First-principles data

* MgO in Fm-3m, B on Mg's site next to Sc on Mg's site, charge -1, spin 1/2, about Cs symmetry, nucleus: O with 5 Mg at 1.98 to 2.06 Å, 3.23 Å from the atom with the most spin: DD-PBE0 on HSE06 geometries isotropic hyperfine parameter a for ¹⁷O -12.8 MHz, A_dip(¹⁷O) (A∥ = A_iso + 2A_dip) -2.06 MHz, eQV_zz/h at the ¹⁷O nucleus 1.57 MHz, local spin population from Voronoi analysis 0.019 electrons
* monoclinic zirconium(IV) oxide, N(O) center, on the O site with 3 Zr neighbours at a mean 2.09 Å, net spin 0 μB at charge +5 and 1 μB at charge +4: r²SCAN (remark: it has rearranged away from the named sites; a lower electronic state was found; the host also self-traps holes; such energies were too low in their lab check) E_abs for hole photoemission to the valence band from q = +5 (vertical) 1.38 eV
* Al2O3 on InGaZn4O7 (both amorphous), Zn atom (bonded to 3 O at 1.89 to 1.96 Å; 2.5 Å from the defect's centre; 3.1 Å into the amorphous InGaZn4O7 from the interface) at an O vacancy (charge +2; 2.2 Å into the amorphous InGaZn4O7 from the interface) in a stack: HSE06 ΔSCF (remark: atoms' shifts narrowly missed their lab check; one small model of the interface) Zn 2p core-level shift with respect to the mean binding energy in the interior of a-InGaZn4O7 without the defect 1.89 eV
* the reaction Ti(CH3)2Cp2(g) + (CH3)2NNH2(g) → TiN(s) + 2 CpH(g) + CH3NCH2(g) + CH3(g) + CH4(g): rev-vdW-DF2 (remark: this method missed its lab check, putting depositions too far uphill) ΔE_elec of reaction -0.26 eV, Δ_rG at 200 °C, p_i = 1 bar for every gas -2.81 eV, Δ_rG at 300 °C, p_i = 1 bar for every gas -3.27 eV, Δ_rG at 400 °C, p_i = 1 bar for every gas -3.72 eV
* gallium monophosphide (GaP), Mn(Ga) center, charge 0, spin 2, about C3v symmetry, nucleus: P with 3 Ga at 2.35 to 2.37 Å and 1 Mn at 2.42 Å, 2.42 Å from the atom with the most spin: PBEsol on HSE06 geometries (remark: rough, as it's sensitive to the k-mesh; the isotropic part lacks core polarization; in a test radical the isotropic part was over 25% off the all-electron value) ³¹P isotropic hyperfine interaction a_iso -14.1 MHz, b(³¹P) (A∥ = a + 2b) -9.71 MHz
* aluminium nitride (AlN), Mo(Al) center, charge -1, spin 2, about C1 symmetry, nucleus: Al with 4 N at 1.82 to 1.91 Å, 3.21 Å from the atom with the most spin: PBEsol on HSE06 geometries (remark: the isotropic part lacks core polarization) isotropic ²⁷Al HFCC 8.41 MHz, b(²⁷Al) = (A_∥ − A_iso)/2 -0.50 MHz
* α-aluminum(III) oxide, C(O)–C(O), charge 0, spin 1, about C1 symmetry: HSE06 (remark: such values missed their lab check; not corrected for spin contamination; values under 150 MHz may be the supercell's) D_SS 8277 MHz, absolute value of the rhombic ZFS parameter E (spin-spin part) 70 MHz
* HfSiO4 in I41/amd, Cu on Hf's site, charge -1, spin 1, about C2v symmetry, nucleus: Cu with 6 O at 1.99 to 2.18 Å, part of the defect and with the most spin: DD-PBE0 on HSE06 geometries local spin population from Voronoi analysis 1.108 electrons
* an O vacancy near the interface of amorphous La2O3 on amorphous HfO2, 5.2 Å into the amorphous HfO2 from interface 2, at a site bonded to 3 Hf: HSE06 (remark: one site in one model; not converged with the cell's size; this method missed its lab check) U_eff (q = -1) 0.23 eV
* free-standing monolayer 1T-PtSe2 with one Pt vacancy and one adsorbed Cd atom, where it lands from below: r²SCAN+rVV10 (remark: this method missed its lab check) z − z_mid, with z_mid the mid-plane of the sheet -1.60 Å
* bixbyite In2O3 in Ia-3, Os on In's site, charge +2, spin 3/2, on the In site with 6 O at a mean 2.18 Å, about S6 symmetry, nucleus: In with 6 O at 2.10 to 2.33 Å, 3.37 Å from the atom with the most spin, mean of 6 alike: HSE06 (remark: the isotropic part lacks core polarization) ¹¹⁵In hyperfine A-tensor eigenvalue with the smallest absolute value 52.0 MHz, ¹¹⁵In A-tensor principal component (middle in magnitude) 52.5 MHz, largest-magnitude principal value of the ¹¹⁵In hyperfine tensor 60.7 MHz
* zircon-type ZrSiO4, La(Zr)–H(i), in its lowest form at each charge: r²SCAN (remark: the pair may not be bound; not checked against measurements) (0/-2) CTL above the VBM 4.09 eV, pressure coefficient of the (0/-2) transition level relative to the valence band maximum 5 meV/GPa, pressure coefficient of the (0/-2) transition level relative to the conduction band, as depth below the CBM 23 meV/GPa
* a shorted capacitor of polar (Pca21) Hf0.5Zr0.5O2 (001) between W(110) electrodes, 8 cation planes thick, ordered alloy, bcc W strained to fit the film, single domain, polarization counted from cubic fluorite, with Ge in place of all the outermost cations at its top interface, polarized away from the top interface: LDA on r²SCAN+rVV10 geometries (remark: not checked against measurements; an interface reacted) E_⊥ in the film (normal to the film plane, negative if opposing P) -3.8 MV/cm
* complex between the products MoH4Cl and HCl of the gas-phase MoH3Cl2 + H2 protolysis, doublet: PBE0-D3(BJ)//ωB97X-D3(BJ) (remark: not checked against measurements) relative enthalpy at 298 K (vs. separated reactants) 106.5 kJ mol⁻¹
* shorted MIM structure with TaN(001) plates and a (001)-oriented Pca2_1 Hf0.5Zr0.5O2 insulator, 8 cation planes thick, ordered alloy, rock-salt TaN strained to fit the film, abrupt single-domain model, polarization counted from cubic fluorite: PBEsol with a finer k-mesh on r²SCAN+rVV10 geometries (remark: the same calculation in HSE06 missed its lab check; the electrode is strained by up to 6.9%) electron Schottky barrier height with polarization pointing toward the interface 0.83 eV
* hydroxylated hexagonal La2O3(0001) (10.0 OH nm⁻²), reaction O-H* + Zr(NMe2)4 → O-Zr(NMe2)3* + HNMe2 (first ligand exchange), 1.20 nm² cell: ωB97M-V//r²SCAN+rVV10 (remark: not checked against measurements) energy of adsorption before reaction, with negative values for bound states -2.07 eV, reaction energy ΔE, separated reactants → separated products -2.38 eV, reaction energy at the most stable site found, from separated reactants to separated products -2.52 eV, energy of the adsorbed products relative to the separated reactants, before desorption -2.17 eV
* amorphous InGaZnO4, O atom (bonded to 1 In, 2 Ga and 1 Zn; 2.51 Å from the defect) at an O vacancy (charge +2; the missing O was bonded to 2 In and 2 Ga; nearest metals In at 2.2 Å, Ga at 2.3 Å, Ga at 2.4 Å, In at 2.7 Å and Ga at 3.3 Å): HSE06 on r²SCAN geometries (remark: such values missed their lab check; a learned potential made the glass) C_Q (e²qQ/h) of ¹⁷O -3.70 MHz
* cleavage of Si2H6* into SiH3SiH2* + H* on a NbSi2(10-12) slab terminated by Si and pre-covered by 7.8 CH3 per nm², 1.53 nm² cell: r²SCAN+rVV10//rev-vdW-DF2 (remark: not checked against measurements; the surface itself rearranges; an adsorbed state may be short-lived; it may split as it lands; the layer rearranges into a higher form than its reference, and a lower one may exist; may include a further rebuilding of the surface) Δ_rE for separately adsorbed species -0.83 eV
* N vacancy decorated with 2 F atoms in the interfacial region of SiO2 on the polar faces of GaN, 1.3 Å into the GaN from interface 1, the Ga face, (0001), of GaN against SiO2: HSE06 (remark: one site in one model; the defect moves or rebonds away from this site; includes a wider rearrangement of the stack; a lower state of another sort isn't counted; its rebonding leaves an atom further out short of a bond; not checked against measurements) binding energy (positive if bound) relative to 2 separate atoms of interstitial F 4.9 Å into the GaN (Fermi level at the VBM of GaN) 7.91 eV, binding energy (positive if bound) relative to 2 separate atoms of interstitial F 4.9 Å into the GaN (Fermi level at mid-gap of GaN) 7.91 eV
* V_Si defect in the near-interface region of SiO2-on-Si0.75Ge0.25(001) with Si0.75Ge0.25 pseudomorphically strained to Si, 3.5 Å into the Si0.75Ge0.25 from interface 1, at a site bonded to 1 Ge + 3 Si: HSE06 (remark: one site in one model; a nearby site is lower; a lower state of another sort isn't counted; includes a wider rearrangement of the stack; not converged with the cell's size; this method missed its lab check; includes rebonding) vertical trap level above E_V of Si0.75Ge0.25, charge state -1 → -2 1.07 eV, reorganization energy in the final charge state, q = -1 → -2 0.32 eV, vertical trap level above E_V of Si0.75Ge0.25, charge state -2 → -1 0.52 eV, reorganization energy in the final charge state, q = -2 → -1 0.23 eV, ΔQ (-1/-2) 18.4 amu^½ Å
* ordered Hf0.5Zr0.5O2 in Pc, monoclinic, C(O)–Y(Hf), polar orthorhombic phase, Hf and Zr in alternate (001) planes, charge 0, spin 1/2, on the O site with 2 Hf and 2 Zr at a mean 2.19 Å, about C1 symmetry, nucleus: O with 2 Zr at 1.99 to 2.15 Å and 1 Y at 2.25 Å, 2.62 Å from the atom with the most spin: HSE06 (remark: this charge is never the stable one) isotropic hyperfine parameter a for ¹⁷O -17.3 MHz, A_dip(¹⁷O) (A∥ = A_iso + 2A_dip) -5.23 MHz, local spin population from Voronoi analysis 0.036 electrons, net s-electron spin within the atom's projector augmented-wave sphere 0.002 electrons, atomic p spin population ρ_p (PAW sphere) 0.024 electrons
* fluorinated rutile SnO2(110), with 9.3 F per nm², reaction Sn(OiPr)* + F* + iPrOH(g) → Sn(OiPr)2* + HF(g) at a top Sn atom (originally bonded to 5 O and 1 F), 1.29 nm² cell: HSE06-D3(BJ)//r²SCAN+rVV10 (remark: not checked against measurements; a state may be metastable; sensitive to the slab's thickness) energy of reaction for ligand uptake 2.33 eV
* amorphous phase of In-Ga-Zn-O with 5:1:6 cation stoichiometry, O atom (bonded to 2 In, 1 Ga and 2 Zn; to 1 In, 1 Ga and 2 Zn without the defect; 2.61 Å from the defect) at interstitial H (charge +1; as a hydroxyl; nearest metals Zn at 2.4 Å, Ga at 2.5 Å, In at 2.7 Å, In at 2.7 Å and In at 3.0 Å): r²SCAN (remark: not checked against measurements; a learned potential made the glass; includes a lasting rearrangement of the glass; without the cell's charged background, about 0.2 eV higher per unit of positive charge; with the core hole its sign may differ) initial-state O 1s core-level binding energy shift relative to the O average in the defect-free film 0.15 eV, initial-state oxygen 1s core-electron binding energy minus that of the same atom without the defect -0.23 eV
* anatase titanium(IV) oxide, Al(Ti) center, net spin 1 μB at charge 0 and 0 μB at charge -1: r²SCAN (remark: the same atoms are lower as another defect; the host also self-traps holes; such energies were too low in their lab check) E_abs for hole photoemission to the valence band from q = 0 (vertical) 1.28 eV
* bare GaSb(110) surface, reaction Zn(C2H5)2(g) → ZnC2H5* + C2H5* (dissociative adsorption; ZnC2H5 goes to the Sb atom and C2H5 to the Ga atom) at two bonded surface atoms (bare Ga and bare Sb), 1.58 nm² cell: transition-state theory on rev-vdW-DF2//r²SCAN+rVV10 (remark: r2SCAN+rVV10 missed its lab check on barriers) log10 of the rate constant in s⁻¹ from the adsorbed state at 400 °C 10.4, log10 of the rate constant in s⁻¹ from the adsorbed state at 550 °C 10.7, log10 of the rate constant in s⁻¹ from the adsorbed state at 700 °C 10.9
* single Zr adatom on the Ru(0001) surface: RPBE (remark: the same calculation in r2SCAN+rVV10 missed its lab check on metal adatoms) adsorption energy referenced to the isolated gas-phase atom (negative if bound) -6.591 eV
* α-cristobalite SiO2(101) surface with a single-silanol density of 4.9 nm⁻², reaction O-Ni(C5H5)* + HCOOH → O-Ni(O2CH)* + CpH (co-reactant's ligand exchange; following O-H* + NiCp2 → O-Ni(C5H5)* + CpH; the grafted Ni is bonded to one O of the surface), 1.63 nm² cell: RPBE//r²SCAN+rVV10 (remark: r2SCAN+rVV10 missed its lab check on barriers; a barrierless path may exist; a higher saddle may lie on the way; a spin crossing wasn't calculated) activation barrier relative to the adsorbed state 0.86 eV, apparent activation energy (TS relative to the separated reactants) 0.80 eV, reverse reaction barrier relative to the adsorbed product state 0.82 eV
* entrance-channel complex of the gas-phase WHBr4 + AlH3 → WH2Br3 + AlH2Br exchange reaction, doublet: ωB97X-D3(BJ) d(W–Br) for the bond broken by the reaction 2.44 Å, MBO(W–Br) for the bond broken during the reaction 1.17, d(Al–H) for the bond broken by the reaction 1.74 Å, MBO(Al–H) for the bond broken during the reaction 0.36, d(W–H) for the bond formed by the reaction 1.80 Å, Mayer bond order of the W–H bond formed in the reaction 0.53
* adsorbate-free Pt(111) surface, ordered monolayer of the sulfonic acid C18H38O3S (R-SO3H → RSO3* + ½ H2, R = octadecyl), 4.28 molecules per nm², 2 per cell: BEEF-vdW on rev-vdW-DF2 geometries (remark: not checked against measurements) substrate workfunction (WF) before SAM deposition 5.92 eV
* an adatom of Si on free-standing monolayer InSe: rev-vdW-DF2 (remark: the same atoms are lower as another defect; such values missed their lab check) (+1/0) CTL above the VBM 0.82 eV, (+1/0) CTL below the CBM 0.65 eV, defect level ε(+1/0) with respect to the vacuum level -5.34 eV, (0/-1) CTL above the VBM 1.59 eV, (0/-1) CTL below the CBM -0.13 eV, defect level ε(0/-1) with respect to the vacuum level -4.56 eV
* near-interface O dangling bond bonded to two Hf for a-HfO2 on 1L-WSe2, 1.2 Å into the amorphous HfO2 from interface 2, total charge 0, reaction: O-H + H′2 → O-H′ + HH′: r²SCAN+rVV10 (remark: one path at one site in one model; an end point may not be fully relaxed; more than one step, with one saddle converged; not checked against measurements) E_a,fwd 1.04 eV, reverse barrier 1.04 eV
* single C atom on free-standing 1L h-BN with a one-ring hexavacancy, where it lands: r²SCAN+rVV10 separation from the middle plane of the host sheet 0.02 Å, C Bader charge -0.20 e, PAW-sphere magnetic moment of C 0.83 μB, d_min(guest C–sheet N) 1.42 Å, d_min(guest C–sheet B) 1.62 Å, maximum displacement of the membrane atoms 0.42 Å